Relaxed structures from a DFT study of a Si vacancy near the interface of Al2O3 on Si(001)

They can include metastable forms and reference structures, such as a clean host or a free molecule. Learned potentials proposed many of the starting structures, and made any amorphous part.

A periodic cell (Al54H4O93Si103), relaxed in HSE06:
254
Lattice="10.8885 0 0 0 10.8885 0 0.0498 0.3116 31.9149" pbc="T T T"
O 9.716 1.678 0.014
H 2.906 2.072 0.034
O 4.014 7.041 0.138
O 1.33 4.095 0.191
Si 5.074 5.862 0.543
Si 8.355 2.564 0.619
Si 0.187 5.228 0.62
Si 6.04 10.439 0.594
Si 3.032 8.219 0.712
Si 7.713 8.746 0.7
Si 10.653 0.474 0.78
Si 2.335 3.054 1
Si 1.391 6.9 1.797
Si 6.731 6.975 1.847
Si 9.498 9.651 1.92
Si 4.093 4.236 1.976
Si 9.486 4.159 1.989
Si 4.239 9.719 1.99
Si 7.056 1.27 2.074
Si 1.083 1.593 2.382
Si 0.043 8.238 3.141
Si 5.552 2.794 3.19
Si 8.134 5.644 3.162
Si 2.748 0.161 3.284
Si 2.711 5.61 3.295
Si 5.499 8.31 3.353
Si 8.534 0.057 3.652
Si 10.466 2.936 3.779
Si 6.864 4.232 4.532
Si 1.358 9.613 4.532
Si 4.135 1.523 4.602
Si 4.086 6.958 4.643
Si 9.537 6.954 4.565
Si 1.325 4.278 4.664
Si 6.899 9.618 4.698
Si 10.614 10.939 5.622
Si 8.523 2.968 5.664
Si 2.705 2.857 5.931
Si 5.461 5.543 5.935
Si 5.534 0.175 5.95
Si 0.052 5.694 5.999
Si 8.186 8.222 6.023
Si 2.749 8.348 5.974
Si 1.197 1.454 7.102
Si 7.047 1.565 7.128
Si 4.102 4.197 7.282
Si 9.576 4.296 7.293
Si 6.789 6.891 7.335
Si 9.561 9.64 7.275
Si 4.121 9.718 7.297
Si 1.433 7.005 7.357
Si 5.574 2.875 8.54
Si 2.652 0.161 8.554
Si 8.243 0.159 8.612
Si 10.9 2.857 8.603
Si 2.788 5.582 8.66
Si 8.187 5.586 8.68
Si 5.458 8.321 8.658
Si 0.06 8.358 8.672
Si 4.118 1.518 9.861
Si 9.568 1.511 10.029
Si 1.397 4.212 9.966
Si 6.842 4.214 10.018
Si 4.131 6.945 10.04
Si 9.562 6.994 9.992
Si 1.391 9.707 10.044
Si 6.863 9.69 9.973
Si 5.486 0.189 11.268
Si 2.779 2.848 11.292
Si 0.041 5.611 11.303
Si 0.031 0.161 11.43
Si 8.173 2.853 11.391
Si 5.539 5.612 11.397
Si 2.752 8.308 11.374
Si 8.212 8.339 11.379
Si 4.159 4.18 12.643
Si 4.185 9.698 12.618
Si 1.43 1.532 12.746
Si 9.539 4.295 12.655
Si 1.372 6.934 12.727
Si 6.804 1.485 12.768
Si 6.913 6.974 12.802
Si 9.524 9.692 12.803
Si 10.857 2.951 13.999
Si 2.818 5.525 13.96
Si 2.866 11.003 14.016
Si 5.448 2.871 14.122
Si 10.878 8.279 14.121
Si 5.534 8.43 14.052
Si 8.138 0.157 14.214
Si 8.284 5.581 14.182
Si 4.159 6.974 15.215
Si 1.438 4.198 15.326
Si 1.451 9.674 15.316
Si 4.104 1.484 15.525
Si 9.501 1.664 15.46
Si 6.838 4.202 15.49
Si 9.603 6.95 15.651
Si 6.774 9.693 15.673
Si 0.465 0.606 16.355
Si 2.151 2.288 16.531
Si 5.704 5.913 16.607
Si 2.683 8.137 16.579
Si 0.523 5.809 16.734
Si 7.963 2.734 17.008
Si 7.981 8.116 16.997
Si 5.608 0.445 17.06
O 1.576 7.023 17.105
O 6.855 6.927 17.241
O 6.983 1.386 17.476
H 4.93 5.362 17.737
H 0.156 0.315 17.786
O 3.589 8.702 17.777
O 2.163 2.359 18.195
O 0.452 5.056 18.191
O 8.288 3.35 18.442
O 8.518 8.763 18.371
O 5.211 0.388 18.699
Al 1.06 3.63 19.236
Al 1.615 0.86 19.273
O 1.479 10.042 19.288
Al 7.036 0.893 19.385
Al 3.733 8.263 19.437
O 8.792 0.607 19.595
O 2.494 4.663 19.612
O 5.431 7.604 19.617
O 0.351 2.054 19.685
Al 1.157 6.047 19.75
O 5.397 4.705 19.826
O 7.916 5.606 19.861
Al 8.649 9.631 19.919
O 2.243 7.478 19.985
Al 7.652 3.768 20.126
Al 6.254 6.144 20.061
O 10.689 7.204 20.096
O 6.59 2.299 20.298
O 6.912 10.167 20.291
Al 4.456 0.222 20.389
Al 0.855 8.783 20.358
O 2.911 1.067 20.482
Al 9.84 1.592 20.628
Al 3.899 4.426 20.593
O 0.267 4.677 20.565
Al 9.119 6.628 20.704
O 4.289 9.416 20.663
O 10.163 9.619 20.815
Al 6.025 8.729 20.955
O 9.072 3.122 21.15
O 8.075 8.104 21.081
O 4.143 3.031 21.641
O 6.118 6.597 21.805
O 5.24 0.733 21.905
O 10.617 0.92 22.046
O 3.413 5.491 22.027
Al 2.823 1.896 22.053
Al 5.864 2.498 22.057
O 6.939 4.05 22.06
Al 10.443 4.441 22.142
O 1.373 9.188 22.125
O 9.087 5.688 22.232
O 1.546 3.112 22.389
Al 10.641 10.024 22.527
O 6.215 9.137 22.726
Al 4.664 6.462 22.768
O 7.37 1.666 22.905
Al 8.203 8.438 22.89
Al 6.668 10.928 22.908
Al 8.333 3.117 22.964
Al 2.179 4.639 22.997
O 0.724 5.601 23.063
Al 7.23 5.569 23.109
O 9.993 8.291 23.195
O 2.175 0.878 23.321
O 3.985 7.96 23.273
O 8.347 10.209 23.265
O 10.08 3.164 23.426
Al 2.423 8.755 23.427
Al 0.441 1.804 23.502
O 5.303 2.733 23.983
O 5.494 5.565 24.003
Al 10.906 6.982 23.966
O 7.652 7.148 23.969
O 7.979 4.349 24.315
Al 4.98 9.174 24.289
O 10.749 10.812 24.252
O 2.988 4.156 24.47
O 5.728 10.824 24.491
O 1.465 7.833 24.602
Al 4.76 4.202 24.724
O 3.196 9.75 24.729
Al 9.134 10.474 24.851
Al 2.147 0.435 25.084
Al 5.094 1.421 25.099
O 1.058 2.052 25.289
O 10.285 6.133 25.385
Al 8.889 5.05 25.614
O 3.458 1.559 25.674
Al 7.402 7.677 25.662
O 5.713 8.302 25.67
O 8.558 9.038 25.711
Al 2.349 3.125 25.862
O 8.538 0.589 26.206
Al 2 8.441 26.226
O 4.522 4.344 26.5
O 7.749 6.1 26.46
O 1.453 10.23 26.469
O 5.883 1.996 26.59
O 1.864 4.873 26.668
O 3.477 7.448 26.787
O 9.871 4.214 26.854
Al 0.281 5.75 26.963
Al 3.437 5.71 27.082
Al 7.363 1.362 27.224
O 0.802 7.528 27.227
Al 8.234 9.757 27.369
Al 5.22 8.128 27.462
O 2.798 2.853 27.72
Al 4.755 2.856 27.71
O 7.262 8.282 27.685
Al 0.423 10.868 27.784
O 9.943 9.733 27.948
Al 9.675 2.98 28.055
O 7.968 2.633 28.233
Al 7.633 6.58 28.19
O 5.674 6.537 28.274
O 7.074 10.88 28.262
O 10.633 1.528 28.388
Al 10.632 8.155 28.519
O 4.745 9.414 28.477
O 9.438 6.899 28.592
O 0.508 5.241 28.725
O 4.461 1.347 28.836
Al 1.923 4.21 28.767
O 3.347 5.274 28.848
Al 2.732 1.553 28.982
O 5.627 3.769 28.983
O 1.8 10.967 28.984
Al 5.499 10.759 29.213
O 7.973 5.211 29.317
Al 5.023 5.391 29.425
Al 7.299 3.626 29.599
O 9.909 3.515 29.737
Al 9.818 5.408 29.671
O 1.688 2.751 29.864
O 0.484 8.683 29.934
Al 10.913 2.12 30.238
Al 1.397 9.989 30.436
O 5.799 10.99 30.931
O 5.532 5.539 31.043
O 0.513 0.529 31.175
O 7.51 3.157 31.237
H 8.209 8.73 31.228
O 10.26 5.948 31.254
O 2.657 9.553 31.466

A periodic cell (Al54H4O93Si103, charge -1, net moment 1 μB), relaxed in HSE06:
254
Lattice="10.8885 0 0 0 10.8885 0 0.0498 0.3116 31.9149" pbc="T T T"
O 4.063 7.189 0.094
Si 0.231 5.415 0.484
Si 5.185 6.071 0.525
Si 6.007 10.492 0.548
Si 8.375 2.606 0.572
Si 2.664 3.357 0.571
Si 3.065 8.348 0.692
Si 10.696 0.518 0.759
Si 7.873 9.117 1.058
Si 1.54 1.683 1.827
Si 9.639 4.183 1.848
Si 1.349 7.109 1.778
Si 6.813 1.406 1.857
Si 6.894 7.117 1.853
Si 4.117 4.511 1.954
Si 4.334 9.712 2.025
Si 9.41 10.265 2.493
Si 5.489 2.922 3.109
Si 8.273 5.65 3.116
Si 2.881 0.246 3.18
Si 0.009 8.483 3.224
Si 0.099 2.863 3.264
Si 2.666 5.76 3.289
Si 5.589 8.331 3.413
Si 9.642 1.208 4.283
Si 6.919 4.224 4.458
Si 1.534 9.697 4.54
Si 7.038 9.834 4.457
Si 4.194 1.584 4.575
Si 1.408 4.286 4.605
Si 4.158 6.967 4.638
Si 9.586 7.015 4.552
Si 8.249 2.693 5.7
Si 0.112 0.112 5.872
Si 5.555 0.128 5.871
Si 2.796 2.906 5.923
Si 0.033 5.624 5.929
Si 5.552 5.551 5.892
Si 8.202 8.366 5.898
Si 2.825 8.332 5.96
Si 6.894 1.493 7.234
Si 9.568 4.133 7.163
Si 1.427 1.509 7.255
Si 4.18 4.235 7.272
Si 6.888 6.946 7.254
Si 1.429 6.97 7.289
Si 4.179 9.701 7.284
Si 9.631 9.66 7.251
Si 2.78 0.138 8.628
Si 8.275 0.143 8.606
Si 0.051 2.856 8.608
Si 5.535 2.868 8.607
Si 8.235 5.528 8.572
Si 2.818 5.599 8.624
Si 0.075 8.326 8.643
Si 5.526 8.306 8.629
Si 9.594 6.933 9.944
Si 4.16 1.501 9.954
Si 9.597 1.501 10.02
Si 1.434 4.224 9.955
Si 6.882 4.22 9.989
Si 4.17 6.948 10.012
Si 1.421 9.675 10.026
Si 6.914 9.663 9.972
Si 5.555 0.166 11.298
Si 2.782 2.84 11.313
Si 0.077 5.601 11.299
Si 0.057 0.135 11.412
Si 8.203 2.852 11.376
Si 5.568 5.603 11.375
Si 2.789 8.296 11.364
Si 8.249 8.287 11.354
Si 4.191 4.17 12.637
Si 9.57 4.282 12.646
Si 4.215 9.685 12.622
Si 1.435 1.514 12.749
Si 1.409 6.925 12.72
Si 6.852 1.478 12.778
Si 6.934 6.955 12.793
Si 9.55 9.661 12.781
Si 10.863 2.928 14.003
Si 2.846 5.51 13.956
Si 2.89 10.996 14.013
Si 5.476 2.857 14.125
Si 10.908 8.267 14.109
Si 5.556 8.409 14.052
Si 8.305 5.561 14.172
Si 8.169 11.019 14.211
Si 4.185 6.951 15.22
Si 1.454 4.183 15.313
Si 1.479 9.66 15.309
Si 4.115 1.481 15.531
Si 9.516 1.637 15.469
Si 6.871 4.182 15.497
Si 9.619 6.941 15.631
Si 6.784 9.683 15.672
Si 0.49 0.589 16.348
Si 2.156 2.284 16.538
Si 5.729 5.889 16.612
Si 2.703 8.118 16.573
Si 0.534 5.798 16.711
Si 7.98 2.703 17.025
Si 7.994 8.102 16.983
Si 5.605 0.434 17.071
O 1.588 7.009 17.082
O 6.872 6.915 17.236
O 6.98 1.37 17.488
H 4.967 5.328 17.745
H 0.177 0.297 17.778
O 3.592 8.677 17.786
O 2.127 2.356 18.202
O 0.449 5.047 18.163
O 8.531 8.747 18.353
O 8.321 3.309 18.46
O 5.191 0.386 18.708
Al 0.987 3.621 19.248
Al 1.583 0.847 19.267
O 1.455 10.027 19.291
Al 7.014 0.864 19.405
Al 3.71 8.232 19.447
O 8.767 0.571 19.601
O 0.315 2.027 19.696
O 2.413 4.638 19.675
O 5.401 7.559 19.656
O 5.306 4.697 19.841
Al 1.11 6.034 19.753
O 7.885 5.547 19.886
Al 8.629 9.579 19.917
O 2.213 7.458 19.983
Al 6.222 6.091 20.11
O 10.659 7.2 20.096
Al 7.684 3.718 20.154
O 6.58 2.285 20.304
O 6.899 10.118 20.272
Al 4.41 0.225 20.402
Al 0.828 8.767 20.361
O 2.86 1.062 20.496
O 0.118 4.695 20.509
Al 9.815 1.534 20.646
Al 3.835 4.403 20.636
O 4.26 9.411 20.648
Al 9.123 6.54 20.731
O 10.136 9.597 20.814
Al 5.987 8.717 20.948
O 8.065 8.043 21.079
O 9.071 3.064 21.188
O 4.095 2.995 21.674
O 6.111 6.537 21.846
O 5.248 0.705 21.892
Al 2.688 1.941 22.04
O 10.569 0.871 22.069
Al 5.836 2.479 22.087
O 6.928 4.011 22.075
O 3.395 5.478 22.061
O 1.336 9.167 22.131
Al 10.495 4.347 22.159
O 1.461 3.216 22.267
O 9.086 5.617 22.268
Al 10.584 9.974 22.534
O 6.174 9.109 22.712
Al 4.657 6.423 22.806
O 7.363 1.632 22.917
Al 8.172 8.381 22.882
Al 6.651 10.901 22.901
Al 8.319 3.09 22.991
Al 2.168 4.634 23.034
Al 7.207 5.523 23.136
O 0.712 5.59 23.065
O 9.963 8.255 23.197
O 8.316 10.156 23.239
O 2.053 0.942 23.326
O 3.956 7.921 23.264
Al 2.396 8.712 23.418
O 10.062 3.097 23.481
Al 0.313 1.67 23.614
O 5.324 2.725 24.009
O 5.467 5.517 24.041
Al 10.871 6.946 23.974
O 7.614 7.117 23.984
O 7.957 4.312 24.344
Al 4.941 9.166 24.26
O 10.658 10.788 24.27
O 2.962 4.029 24.456
O 5.739 10.797 24.494
O 1.437 7.811 24.607
O 3.19 9.783 24.618
Al 4.714 4.167 24.78
Al 9.04 10.449 24.849
Al 2.16 0.402 25.08
Al 5.088 1.396 25.099
O 0.997 1.958 25.378
O 10.233 6.113 25.383
O 3.445 1.508 25.61
Al 8.839 5.06 25.634
O 5.616 8.254 25.649
Al 7.318 7.66 25.671
O 8.48 9.021 25.71
Al 2.278 3.088 25.922
O 8.475 0.581 26.194
Al 1.916 8.348 26.266
O 1.44 10.152 26.448
O 1.779 4.867 26.521
O 7.677 6.085 26.471
O 5.822 1.981 26.619
O 4.457 4.353 26.554
O 9.834 4.252 26.899
O 3.376 7.353 26.853
Al 0.267 5.671 26.963
Al 7.312 1.35 27.228
Al 3.255 5.59 27.189
O 0.697 7.468 27.213
Al 5.094 8.071 27.435
Al 8.173 9.734 27.373
O 2.809 2.763 27.66
Al 4.664 2.83 27.734
O 7.171 8.273 27.657
Al 0.393 10.855 27.734
O 9.902 9.719 27.939
Al 9.654 2.977 28.05
O 7.941 2.631 28.215
Al 7.535 6.588 28.192
O 5.601 6.528 28.31
O 7.019 10.861 28.254
O 10.555 1.495 28.373
O 4.644 9.406 28.395
Al 10.576 8.131 28.511
O 9.315 6.95 28.625
O 0.485 5.336 28.807
O 4.409 1.332 28.907
Al 2.665 1.598 28.956
O 5.557 3.763 29.009
O 3.233 5.236 29.021
O 1.739 10.994 28.954
Al 5.414 10.719 29.171
O 7.909 5.199 29.289
Al 4.968 5.385 29.471
Al 7.238 3.616 29.556
Al 9.713 5.449 29.632
O 9.917 3.534 29.717
Al 1.732 4.515 29.717
O 0.567 8.602 29.865
O 1.603 2.702 29.956
Al 10.808 2.03 30.197
Al 1.366 9.975 30.385
O 5.774 10.814 30.876
O 0.317 0.395 31.096
O 5.555 5.626 31.056
O 7.537 3.166 31.177
O 10.218 6.076 31.173
H 3.55 3.15 31.369
O 2.632 9.681 31.466
O 1.604 4.758 31.621
H 8.754 9.215 31.739
O 9.787 2.027 31.897

A periodic cell (Al54H4O93Si103, charge -3, net moment 1 μB), relaxed in HSE06:
254
Lattice="10.8885 0 0 0 10.8885 0 0.0498 0.3116 31.9149" pbc="T T T"
O 4.119 7.163 0.091
Si 0.253 5.396 0.526
Si 8.397 2.586 0.59
Si 2.643 3.3 0.635
Si 5.203 6.021 0.569
Si 6.138 10.556 0.625
Si 10.757 0.47 0.73
Si 3.136 8.325 0.715
Si 7.892 8.977 0.905
Si 1.451 7.027 1.792
Si 1.462 1.682 1.918
Si 9.664 4.148 1.871
Si 6.902 7.083 1.88
Si 4.143 4.446 1.974
Si 4.391 9.755 2.018
Si 7.089 1.379 2.099
Si 9.578 9.992 2.225
Si 5.555 2.896 3.106
Si 8.273 5.611 3.132
Si 2.871 0.233 3.185
Si 0.095 8.368 3.171
Si 2.71 5.692 3.32
Si 10.756 2.678 3.394
Si 5.673 8.409 3.424
Si 8.888 0.798 3.989
Si 1.33 4.197 4.546
Si 6.889 4.244 4.511
Si 9.6 6.991 4.54
Si 1.464 9.721 4.532
Si 4.199 1.585 4.562
Si 4.174 7.029 4.625
Si 7.116 9.883 4.614
Si 10.77 0.168 5.668
Si 8.231 2.696 5.69
Si 5.535 0.164 5.924
Si 2.747 2.883 5.897
Si 0.029 5.584 5.914
Si 5.513 5.585 5.894
Si 2.785 8.36 5.937
Si 8.241 8.324 5.955
Si 1.31 1.455 7.142
Si 9.514 4.138 7.159
Si 4.134 4.232 7.249
Si 9.655 9.684 7.244
Si 6.873 1.557 7.262
Si 6.868 6.935 7.275
Si 1.409 6.965 7.267
Si 4.141 9.708 7.286
Si 8.252 0.15 8.588
Si 2.708 0.159 8.582
Si 0.022 2.845 8.563
Si 5.486 2.885 8.623
Si 8.228 5.537 8.591
Si 2.79 5.599 8.613
Si 0.063 8.329 8.638
Si 5.504 8.317 8.628
Si 4.098 1.51 9.938
Si 1.397 4.215 9.931
Si 9.579 1.504 10.005
Si 6.857 4.229 9.993
Si 4.15 6.947 10.004
Si 9.572 6.955 9.952
Si 1.406 9.679 10.018
Si 6.892 9.68 9.968
Si 5.518 0.181 11.281
Si 2.741 2.847 11.311
Si 0.052 5.602 11.288
Si 0.037 0.139 11.405
Si 8.184 2.853 11.368
Si 5.549 5.611 11.377
Si 2.773 8.301 11.357
Si 8.229 8.308 11.358
Si 4.164 4.175 12.63
Si 9.549 4.285 12.644
Si 4.198 9.691 12.617
Si 1.387 6.928 12.711
Si 1.407 1.52 12.753
Si 6.826 1.484 12.768
Si 6.917 6.967 12.794
Si 9.53 9.674 12.786
Si 10.845 2.94 14.007
Si 2.828 5.521 13.952
Si 2.871 11.001 14.008
Si 5.458 2.865 14.116
Si 10.892 8.272 14.105
Si 5.541 8.421 14.051
Si 8.151 0.151 14.213
Si 8.289 5.571 14.17
Si 4.17 6.961 15.219
Si 1.442 4.192 15.314
Si 1.465 9.662 15.31
Si 4.106 1.483 15.526
Si 9.501 1.656 15.48
Si 6.852 4.19 15.493
Si 9.608 6.946 15.637
Si 6.776 9.69 15.672
Si 0.481 0.6 16.344
Si 2.149 2.288 16.524
Si 5.717 5.9 16.607
Si 2.689 8.123 16.575
Si 0.526 5.804 16.717
Si 7.964 2.718 17.02
Si 7.983 8.108 16.988
Si 5.6 0.437 17.061
O 1.581 7.012 17.113
O 6.857 6.922 17.256
O 6.971 1.379 17.502
H 4.952 5.345 17.742
H 0.188 0.312 17.784
O 3.576 8.685 17.794
O 2.13 2.36 18.198
O 0.447 5.053 18.182
O 8.515 8.747 18.372
O 8.29 3.322 18.466
O 5.193 0.386 18.712
Al 1.016 3.617 19.233
Al 1.583 0.847 19.253
O 1.456 10.026 19.311
Al 7.01 0.877 19.394
Al 3.702 8.245 19.451
O 8.765 0.581 19.608
O 0.321 2.034 19.694
O 2.443 4.639 19.659
O 5.395 7.571 19.662
Al 1.118 6.03 19.751
O 5.338 4.691 19.855
O 7.887 5.568 19.89
Al 8.625 9.598 19.924
O 2.214 7.457 19.999
Al 7.658 3.732 20.149
Al 6.225 6.109 20.102
O 10.66 7.191 20.109
O 6.573 2.284 20.318
O 6.894 10.136 20.291
Al 4.422 0.227 20.396
Al 0.826 8.764 20.373
O 2.872 1.066 20.482
O 0.179 4.674 20.539
Al 9.815 1.559 20.64
Al 3.853 4.402 20.633
Al 9.108 6.575 20.734
O 4.26 9.416 20.659
O 10.133 9.594 20.824
Al 5.988 8.724 20.961
O 8.056 8.061 21.095
O 9.06 3.086 21.178
O 4.104 2.998 21.675
O 6.107 6.547 21.844
O 5.233 0.711 21.908
Al 2.73 1.905 22.047
O 10.575 0.886 22.057
Al 5.839 2.483 22.097
O 6.926 4.022 22.085
O 3.393 5.468 22.061
O 1.337 9.162 22.138
Al 10.467 4.38 22.161
O 1.478 3.15 22.343
O 9.083 5.641 22.264
Al 10.592 9.991 22.54
O 6.178 9.115 22.726
Al 4.652 6.424 22.803
O 7.363 1.638 22.915
Al 8.178 8.394 22.904
Al 6.651 10.904 22.909
Al 8.315 3.098 22.993
Al 2.171 4.614 23.043
Al 7.204 5.537 23.148
O 0.716 5.579 23.073
O 9.968 8.256 23.207
O 8.324 10.17 23.246
O 2.082 0.883 23.307
O 3.962 7.925 23.266
Al 2.402 8.718 23.426
O 10.057 3.117 23.462
Al 0.367 1.724 23.564
O 5.337 2.735 24.019
O 5.473 5.528 24.039
Al 10.883 6.947 23.985
O 7.612 7.128 23.999
O 7.964 4.325 24.349
Al 4.947 9.166 24.283
O 10.678 10.799 24.259
O 2.989 4.047 24.464
O 5.741 10.802 24.5
O 1.451 7.807 24.609
O 3.195 9.764 24.649
Al 4.736 4.181 24.797
Al 9.063 10.471 24.855
Al 2.152 0.401 25.078
Al 5.098 1.403 25.11
O 1.024 1.991 25.328
O 10.242 6.109 25.385
O 3.451 1.501 25.589
Al 8.851 5.058 25.651
Al 7.329 7.672 25.698
O 5.623 8.265 25.675
O 8.486 9.041 25.708
Al 2.303 3.096 25.921
O 8.481 0.606 26.182
Al 1.932 8.357 26.271
O 1.437 10.159 26.45
O 1.806 4.878 26.523
O 7.691 6.089 26.486
O 5.839 1.994 26.62
O 4.489 4.382 26.563
O 9.86 4.245 26.899
O 3.391 7.375 26.888
Al 0.288 5.667 26.976
Al 7.332 1.368 27.239
Al 3.274 5.603 27.219
O 0.703 7.468 27.193
Al 8.187 9.747 27.382
Al 5.119 8.096 27.485
O 2.857 2.763 27.638
O 7.196 8.276 27.656
Al 4.701 2.851 27.752
Al 0.424 10.842 27.784
O 9.91 9.722 27.931
Al 9.681 2.979 28.07
O 7.962 2.652 28.214
Al 7.557 6.59 28.216
O 5.624 6.546 28.343
O 7.051 10.878 28.264
O 10.577 1.492 28.379
Al 10.594 8.135 28.5
O 4.713 9.43 28.467
O 9.336 6.957 28.635
O 0.514 5.349 28.809
O 4.448 1.359 28.92
O 1.815 11.003 28.934
Al 2.702 1.625 28.961
O 5.59 3.788 29.007
O 3.254 5.242 29.04
O 7.941 5.204 29.304
Al 5.467 10.76 29.252
Al 4.99 5.396 29.509
Al 7.263 3.623 29.585
O 9.951 3.547 29.722
Al 9.746 5.457 29.661
Al 1.745 4.537 29.767
O 0.641 8.651 29.789
O 1.622 2.723 29.92
Al 10.836 2.042 30.227
Al 1.455 9.986 30.382
O 5.864 10.949 30.936
O 0.413 0.415 31.052
O 5.6 5.598 31.082
O 7.57 3.129 31.175
O 10.286 6.093 31.176
H 3.511 3.068 31.424
H 8.534 8.999 31.471
O 2.701 9.635 31.458
O 1.613 4.722 31.638
O 9.815 1.98 31.875
